First-principles data

Zn at the Σ3 (112)[1-10] symmetric tilt grain boundary in bcc Mo, one solute atom per 0.73 nm²; r2SCAN (remark: not checked against measurements); energy change on moving the solute from a substitutional site in bulk Mo to its most stable site on either fracture surface -1.20 eV